First-principles data

When Pd6Ti5Mg (space group No. 71) is calculated with r²SCAN, the formation energy is -0.55 eV per atom. When C8H10FeN4O6S2 (space group No. 2) is calculated with r2SCAN+rVV10, the shear modulus of elasticity is 14.1 GPa, the elastic modulus (E) is 37.1 GPa, the negative ratio of transverse to axial strain is 0.31, the density is 2.08 g cm⁻³, the K is 28.9 GPa and the universal anisotropy is 5.6.